Formula & System & Functional & Remark & ¹⁷O QCC (C_Q) [MHz] & Quadrupole asymmetry parameter η \\
\hline
underdense amorphous InGaZnO4 of density 5.53 g/cm³ & O atom (bonded to 1 Ga and 2 Zn; 1.88 Å from the defect) at an O vacancy holding two H (charge +2; as one H on metal and a hydroxyl; the missing O was bonded to 4 In; nearest metals In at 2.3 Å, In at 2.3 Å, In at 2.3 Å, In at 2.6 Å and Ga at 3.6 Å) & r2SCAN meta-GGA & such values missed their lab check; a learned potential made the glass; the sign means little, as η is near 1 & -2.97 & 0.94 \\